When ZrS2 (C6 (CdI2 type), P-3m1) is measured, the density is 3.87 g/cm³ (298 K). At the PBEsol level, ZrS2 (space group P2_1/c, #14) shows a lattice constant a of 6.043 Å, a lattice constant b of 6.346 Å, a lattice constant c of 6.299 Å, a density of 4.328 g/cm³, a mean distance to the nearest neighbour of 2.521 Å and a β of the conventional cell of 99.29 °.